Computed values

With r2SCAN+D3(BJ), we obtain for a substitutional Sr impurity at the Ba site in BaCa2LaAg4 in R-3m, #166 (on 1 of 4 sublattice sites) a density of states within about 0.4 eV of the Fermi energy of 0.667 states/eV per atom.

Calculations on a substitutional vanadium impurity at the Sn site in dicalcium stannate in Imma, #74 (on 1 of 4 sublattice sites) with DFT-HSE06 yield a substitution energy of -2.59 eV.

With DFT-HSE06, we obtain for Br substituting for O (site 3 of 3) in In2Si2O7 in C2/m (1 in 28) (remark: doubtful: the cell isn't fully relaxed) a calculated largest gap near EF of 4.075 eV and a calculated HOMO-LUMO gap of 0.000 eV.

Calculations on a substitutional Hg impurity at the Zn site in CdZnTe2 in P3m1, #156 (on 1 of 9 sublattice sites) with DFT-r2SCAN yield an a-axis lattice constant of 4.481 Å, a c-axis length of 7.412 Å, a doped-site bond distance d_avg, averaged over the 4 nearest neighbours of 2.852 Å and an atomic volume change ΔΩ/Ω0 of 1.187 %.

Calculations on a (110) film of CaZnIn4 (about 13 Å thick (on the ordered crystal's own axes), with Mg for the outermost Ca) with GAM yield a work function Φ of 3.89 eV.

Calculations on the (11-20) face of Ag3Cu2Al2 in R3m, #160 (7.0 Å thin film) with PET-MAD-S 1.6 (machine-learned potential) yield a specific surface energy of 1.15 J/m2.

With MGGAC, we obtain for the (110) face of Sc3Si in Pnma, #62 (8.2 Å thin film) a density of states within about 0.2 eV of the Fermi energy of 0.970 states/eV per atom.

Calculations on a neutral native Au interstitial in Ba2Au3Sn4As in P-4m2, #115 (supercell size: 30 atoms) with DFT-r2SCAN yield a density of states within about 0.4 eV of the Fermi energy of 0.338 states/eV per atom.

With PET-OMAD-S (machine-learned potential), we obtain for Pd7Cu2 in C2/m a ΔHf of -0.05 eV atom⁻¹.

Calculations on a substitutional Sb impurity at the Te site in Ag2CdSnTe4 in I-42m, #121 (on 1 of 16 sublattice sites) with DFT-HSE06 yield a calculated HOMO-LUMO gap of 0.000 eV.

With DD-RSH-CAM, we obtain for Zr substituting for V in NaCaVO4 in Cmcm (1 in 4) a net magnetic moment of the simulation cell (spin only) of 1 Bohr magnetons.

Calculations on Sb substituting for Ge in Sc2GeTe in P63/mmc (1 in 8) with DFT-r2SCAN yield an a-axis lattice constant of 4.044 Å, a c-axis length of 13.42 Å, a doped-site bond distance d_avg, averaged over the 6 nearest neighbours of 2.865 Å and an atomic volume change ΔΩ/Ω0 of 1.161 %.